{"compound": "SiH3SiHSiH3 adsorbed on the CH3-precovered, Si-terminated C54-TiSi2(111) surface (10.3 CH3/nm²)", "system": "in-plane cell area 1.36 nm²", "method": "optB88-vdW//rev-vdW-DF2", "remark": "the same calculation in rev-vdW-DF2 missed its lab check on clean surfaces; the surface itself rearranges; the layer has a lower arrangement that the search missed; may include a further rebuilding of the surface", "formation energy ΔE_f with respect to gaseous SiH4 and H2 [eV]": 0.88}
{"compound": "a-In–Ga–Zn–O with cation ratio In:Ga:Zn = 1:3:6", "system": "Zn atom (bonded to 4 O; 3.68 Å from the defect) at an O vacancy (charge 0; the missing O was bonded to 2 Ga and 1 Zn; nearest metals Ga at 1.0 Å, Ga at 2.0 Å, Zn at 2.4 Å, Zn at 3.1 Å and Zn at 3.6 Å)", "method": "LAK on r2SCAN geometries", "remark": "such values missed their lab check; a learned potential made the glass", "C_Q (e²qQ/h) of ⁶⁷Zn [MHz]": -35.0}
{"compound": "4H-carborundum", "system": "substitutional titanium on the carbon site (Ti_C), 4H, C(h) site, q = +2, Ti off-site in an interstitial-vacancy-like geometry", "method": "r2SCAN + T-matrix", "remark": "not checked against measurements; the defect's scattering is probably a little low; a charged defect's resonance can depend on the cell's size", "f_res,min from the phonon scattering phase shifts, sharp or broad resonance [THz]": 5.0}
{"compound": "(10-10) surface of GaN with one NH2 group on each outermost gallium atom and one hydrogen atom on each outermost nitrogen atom", "system": "reaction N-H* + AlMe3 → N-AlMe2* + CH4 (first ligand exchange), in-plane supercell area of 0.99 nm²", "method": "transition-state theory on r2SCAN+rVV10", "remark": "this method missed its lab check on barriers", "log10 of the first-order rate constant in s⁻¹ for barrier crossing from the adsorbed state at 100 °C": -1.4, "log10 of the first-order rate constant in s⁻¹ for barrier crossing from the adsorbed state at 200 °C": 1.5, "log10 of the first-order rate constant in s⁻¹ for barrier crossing from the adsorbed state at 300 °C": 3.5, "log10 of the first-order rate constant in s⁻¹ for barrier crossing from the adsorbed state at 400 °C": 4.8}
{"compound": "ZB gallium monoarsenide", "system": "magnesium–lithium complex (Mg_Ga–Li_i), charge 0, C2v symmetry, local vibrational mode: the 4th highest of 6", "method": "r²SCAN", "fractional contribution of the defect's magnesium atom to the kinetic energy of the mode": 0.73, "fractional contribution to the mode's kinetic energy from the larger contributor of 2 arsenic atoms 2.51 Å from the defect's magnesium": 0.11, "KE(As)/KE(mode) for As at 2.51 Å from defect Mg (lower ratio of 2 such atoms)": 0.10, "fractional contribution of the defect's lithium atom to the kinetic energy of the mode": 0.04, "angle between ⟨110⟩ and the displacement of the defect Mg atom [°]": 1}
{"compound": "a-In-Zn-O (cation ratio In:Zn = 2:1)", "system": "O atom (bonded to 3 In and 1 Zn at 2.14 to 2.17 Å), pristine, quenched model 3", "method": "HSE06 on r2SCAN geometries", "remark": "such values missed their lab check; a learned potential made the glass", "¹⁷O quadrupolar coupling constant C_Q [MHz]": 3.06}
{"compound": "the gas-phase ligand exchange Al(CH3)2Cl + Si(CH3)3(N(CH3)2) → Al(N(CH3)2)(CH3)2 + SiCl(CH3)3", "method": "transition-state theory with Eckart tunneling on ωB97M-V//ωB97X-D3(BJ)", "remark": "not checked against measurements", "decadic logarithm of the fraction of reactive collisions in the infinite-pressure limit at 100 °C": -12.5, "decadic logarithm of the fraction of reactive collisions in the infinite-pressure limit at 200 °C": -11.5, "decadic logarithm of the fraction of reactive collisions in the infinite-pressure limit at 300 °C": -10.8, "decadic logarithm of the fraction of reactive collisions in the infinite-pressure limit at 400 °C": -10.2}
{"compound": "tetragonal ordered In0.5Al0.5P", "space_group": "P-4m2", "system": "interstitial platinum atom (Pt_i)", "method": "HSE06", "remark": "a lower state may be missing; this method missed its lab check on levels", "emission linewidth at 300 K for electron capture by the +1 charge state [eV]": 0.35}
{"compound": "beta-gallium sesquioxide", "system": "calcium–chlorine complex (Ca_Ga–Cl_O), charge +2, spin 1, on the Ga site with 4 O at a mean 1.84 Å and the O site with 3 Ga at a mean 1.91 Å, about C1 symmetry, nucleus: Ga with 6 O at 1.88 to 2.07 Å, 3.89 Å from the atom with the most spin", "method": "DD-PBE0 on HSE06 geometries", "remark": "the isotropic part lacks core polarization", "isotropic hf interaction constant a of ⁶⁹Ga [MHz]": -51.5, "dipolar hyperfine coupling T(⁶⁹Ga) (A∥ = A_iso + 2T) [MHz]": -1.15}
{"compound": "HfSiO4 (amorphous)", "system": "reaction Si-O + CH3OH → Si-OCH3 + H-O of one molecule with one Si-O bond, for one 1.6 Å Si–O bond chosen for a low-energy transition state, attacked Si bonded to 4 O, leaving O bonded to 1 Si and 1 Hf with a bond angle of 151°", "method": "PBE0-D3(BJ) on r2SCAN+rVV10 geometries", "remark": "the same calculation in r2SCAN+rVV10 missed its lab check on reaction energies; a learned potential made the glass; other bonds change too; the search is unsure in glasses with a metal; the attacked bond doesn't fully break", "product-state energy with the free molecule plus empty glass as the zero of energy (negative = more stable) [eV]": -0.30}
{"compound": "α-cristobalite SiO2(101) with 4.9 single silanols per nm²", "system": "surface O atom (bonded to Si, and to Si of the adsorbate; 0.3 Å below the adsorbate-free surface's top heavy atom) beside the adsorbed product of the step O-SiMe2Cl* + O3 → O-SiMeCl(OOOMe)* (earlier: SiMe2Cl2 binds at O-H and loses Cl as HCl), coverage 0.61 per nm²", "method": "r2SCAN on r2SCAN+rVV10 geometries", "remark": "the product may have lower forms", "Bader atomic charge q(O) in the electronic ground state [e]": -1.63, "Bader charge on core-ionised O, counting the hole's positive charge [e]": -0.91}
{"compound": "amorphous Al2O3 layer on beta-Ga2O3(-201)", "system": "Al atom (bonded to 4 O at 1.75 to 1.87 Å; 2.4 Å from the defect's centre; 0.1 Å into the amorphous Al2O3 from the interface) at an O vacancy with added H (charge +3; 1.6 Å into the amorphous Al2O3 from the interface) in a stack", "method": "r2SCAN ΔSCF on HSE06 geometries", "remark": "atoms' shifts narrowly missed their lab check; one small model of the interface; the glass has partly ordered; includes a wider rearrangement of the stack; atoms move off their sites; the passivant doesn't stay bonded at the defect; the frozen core made Al's shifts 12% off in test molecules", "E_B(Al 2p, with defect) − E_B(Al 2p, same atom without defect) [eV]": 0.83}
{"compound": "a-In–Ga–Zn–O with cation ratio In:Ga:Zn = 1:2:1", "system": "Zn atom (bonded to 5 O; to 4 O without the defect; 3.43 Å from the defect) at interstitial H (charge +1; as a hydroxyl; nearest metals Ga at 2.4 Å, Ga at 2.8 Å, Ga at 2.8 Å, Zn at 2.8 Å and Ga at 2.9 Å)", "method": "LAK on r2SCAN geometries", "remark": "such values missed their lab check; a learned potential made the glass; includes a lasting rearrangement of the glass", "C_Q (e²qQ/h) of ⁶⁷Zn [MHz]": 27.4}
{"compound": "gas-phase dissociative ionization e⁻ + SnMe3(NHMe) → SnMe3⁺ + NHMe + 2 e⁻", "method": "CCSD(T)//ωB97X-D3(BJ)", "remark": "not checked against measurements", "thermochemical threshold E_th(0 K) [eV]": 9.41}
{"compound": "trigonal tellurium", "space_group": "P3121", "system": "bromine on a lattice site (Br_Te)", "method": "DD-RSH-CAM", "remark": "an unsure finite-size correction; spin-orbit coupling matters here, and is left out; a charge may not be stable; this method missed its lab check", "(+/0) defect level below the bottom of the conduction band [eV]": 0.03, "(0/-) defect level below the bottom of the conduction band [eV]": 0.00}
{"compound": "vacancy-compensated La-doped Pca2₁ HfO2, La on 6.25% of cation sites and vacancies on 1.56% of O sites", "system": "coherent with the (001) plane of the polar phase at -1% biaxial strain, in its own most stable orientation, one SQS supercell (Hf30La2O63)", "method": "LDA", "remark": "not checked against measurements", "total energy relative to the ferroelectric orthorhombic (Pca2_1) film [meV per formula unit]": 0.0}
{"compound": "germanium", "space_group": "Fd-3m", "system": "ordered Be-for-Ge substitution (1 per 16 Ge sites), neutral Ge15Be supercell, space group F-43m", "method": "r²SCAN", "average cell edge a reduced to the host unit cell [Å]": 5.623}
{"compound": "Hf_Zn at the 180° domain wall parallel to (21-30) in hexagonal wurtzite ZnO", "system": "array of kinks spaced 2.5 cells apart on an IDB*, wall moves as the kinks move, defect of charge +2, wall area 89 Å²/defect", "method": "PBEsol on r2SCAN+rVV10 geometries", "remark": "not checked against measurements; uncorrected for its images' field, which can attract the wall", "easier-direction activation barrier for a domain-wall step across the defect [eV]": 0.101, "barrier to the wall stepping through the defect in the less favourable direction [eV]": 0.103, "highest overall energy barrier for domain-wall motion past the defect in the easier direction [eV]": 0.770, "overall barrier to wall passage through the defect, higher-barrier direction [eV]": 0.771}
{"compound": "W(110) with a (2×1) half-layer of O in threefold hollows", "system": "band of the symmetric Si-C stretch of CH3 bonded to Si (one mode per cell) at the reacting site after the step SiMe3(NMe2) → SiMe3* + NMe2*, in-plane cell area of 1.1 nm²", "method": "PBEsol", "remark": "such values missed their lab check in r2SCAN+rVV10; the product may have lower forms", "harmonic frequency [cm⁻¹]": 616}
{"compound": "Os", "space_group": "P63/mmc", "system": "In migration by the vacancy mechanism, on Os's site, paired with a vacancy of Os", "method": "PBEsol on r2SCAN geometries", "remark": "the same calculation in r2SCAN missed its lab check on differences between solutes", "Q with thermal equilibrium vacancies [eV]": 6.06, "activation energy of diffusion at a fixed vacancy concentration [eV]": 2.58}
{"compound": "MgCp2 adsorbed on fluorinated bixbyite Y2O3(111), with 3.1 bridging F per nm²", "system": "undissociated, 0.52 molecules/nm²", "method": "RPBE-D3//r2SCAN+rVV10", "remark": "not checked against measurements; partly dissociated, with a bond stretched by over 18%", "adsorption energy (negative if bound) [eV]": -1.56}
{"compound": "C vacancy near the interface of SiO2 on the (1-100) face of 4H-SiC", "system": "0.2 Å into the 4H-SiC from interface 1, at a site bonded to 1 O + 3 Si, Fermi level at the VBM of 4H-SiC, against graphite", "method": "r²SCAN", "remark": "one site in one model; the defect moves or rebonds away from this site; not checked against measurements", "formation energy for a defect charge of +2 [eV]": -2.52}
{"compound": "monoclinic zirconium(IV) oxide", "space_group": "P21/c", "system": "substitutional vanadium on the zirconium site, total magnetic moment 0 μB for q = +1 and 1 μB for q = 0", "method": "DD-r2SCAN", "remark": "such values missed their lab check", "vertical emission energy for radiative electron capture at charge state +1 [eV]": 2.70, "vertical optical transition energy for electron ionization at q = 0 [eV]": 5.07}
{"compound": "bare Pd(111)", "system": "O atom (in C5MoO5; bonded to C; O-C 1.16 Å; one of 3 alike) of reacted Mo(CO)6 (split into C5MoO5 (on Pd) and CO (on Pd)), coverage 0.95 per nm²", "method": "r2SCAN on r2SCAN+rVV10 geometries", "remark": "other products may be lower", "Bader atomic charge q(O) in the electronic ground state [e]": -1.12, "Bader charge on core-ionised O, counting the hole's positive charge [e]": -0.73, "increase in the adsorbate's Bader electron population with the core hole (an overestimate of the charge transfer)": 0.84, "difference between the highest and lowest initial-state O 1s shifts of like atoms [eV]": 0.34}
{"compound": "Al(CH3)3 adsorbed on Al-terminated θ-CuAl2(001) precovered with 6.8 I per nm²", "system": "1.46 nm² cell", "method": "r2SCAN+rVV10//rev-vdW-DF2", "remark": "the same calculation in rev-vdW-DF2 missed its lab check on clean surfaces; the surface itself rearranges; it binds differently on the clean surface", "change in adsorbate binding energy from the clean surface (positive = weakened, negative = strengthened) [eV]": 0.59}
{"compound": "diamond cubic Si", "space_group": "Fd-3m", "system": "Rh on Si's site, neutral, 1 unpaired electron", "method": "r2SCAN + T-matrix and Boltzmann transport", "remark": "this method missed its lab check; leaves out scattering by the defect's spin or reorientation; rough, as it's largely extrapolated to long waves; rough, as its electronic state depends on the k-points", "κ_ph (T = 300 K, n_def = 1 × 10²¹ cm⁻³) [W/m-K]": 13.5}
{"compound": "monoclinic hafnium(IV) oxide", "system": "silicon–zirconium complex (Si_Hf–Zr_Hf), charge -1, spin 1/2, about C1 symmetry, nucleus: Si with 3 O at 1.67 to 1.70 Å, part of the defect and with the most spin", "method": "r2SCAN on HSE06 geometries", "remark": "the isotropic part lacks core polarization", "isotropic part of the ²⁹Si hyperfine tensor [MHz]": -1734, "²⁹Si anisotropic hyperfine parameter b (with A∥ = a + 2b) [MHz]": -59.4}
{"compound": "a-In–Ga–Zn–O with cation ratio In:Ga:Zn = 2:3:1", "system": "Zn atom (bonded to 4 O at 1.96 to 2.12 Å), pristine, quenched model 7", "method": "HSE06 on r2SCAN geometries", "remark": "such values missed their lab check; a learned potential made the glass; the sign means little, as η is near 1", "C_Q (e²qQ/h) of ⁶⁷Zn [MHz]": -25.9}
{"compound": "surface reaction N2H4* → NH2NH* + H* on the (0001) face of ruthenium at an initial methylcyclopentadienyl (MeCp) coverage of 1.9 nm⁻²", "system": "in-plane cell area 1.59 nm²", "method": "r2SCAN+rVV10//rev-vdW-DF2", "remark": "the same calculation in rev-vdW-DF2 missed its lab check on clean surfaces' barriers; any barrier to entering the layer is left out", "transition-state energy relative to the gas-phase reactant [eV]": -0.57}
{"compound": "reaction Rh(CH2CHCH2)(CO)2* → Rh(CH2CHCH)(CO)2* + H* on Si-terminated MnP-type RhSi(011) (axes b < a < c) precovered with 3.8 CH2CHCH2 per nm²", "system": "in-plane cell area 1.58 nm²", "method": "harmonic transition-state theory on r2SCAN+rVV10//rev-vdW-DF2", "remark": "the same calculation in rev-vdW-DF2 missed its lab check on clean surfaces' barriers; the layer has a lower arrangement that the search missed; the barrier may be far too high, as the path may not begin at the reactant's lowest pose; the barrier may be too low, as DFT didn't follow the whole path; any barrier to entering the layer is left out; may be too fast, as any rise to the separated fragments isn't counted", "log10(reaction probability per collision from the gas) at 300 °C, site blocking by the layer ignored": -0.4}
{"compound": "vapor-phase SiHCl insertion into a bond of Ta(CH3)3Cl2 producing Ta(SiHClCH3)(CH3)2Cl2", "method": "ωB97M-V//ωB97X-D3(BJ)", "remark": "this method missed its lab check on transition metals' reaction enthalpies", "enthalpy of reaction at 298 K [kJ mol⁻¹]": -199.2, "Gibbs free energy of the products relative to the reactants at 100 °C and 1 bar [kJ mol⁻¹]": -136.6, "Gibbs free energy of the products relative to the reactants at 200 °C and 1 bar [kJ mol⁻¹]": -119.9, "Gibbs free energy of the products relative to the reactants at 300 °C and 1 bar [kJ mol⁻¹]": -103.4, "Gibbs free energy of the products relative to the reactants at 400 °C and 1 bar [kJ mol⁻¹]": -87.1}
{"compound": "carbon grain-boundary diffusion along the CSL Σ5 (210)[001] symmetric tilt boundary in face-centred cubic gold", "method": "PBEsol", "remark": "the same calculation in r2SCAN missed its lab check", "segregation energy referenced to the solute's lowest-energy site in bulk Au (negative values favor segregation) [eV]": -0.84}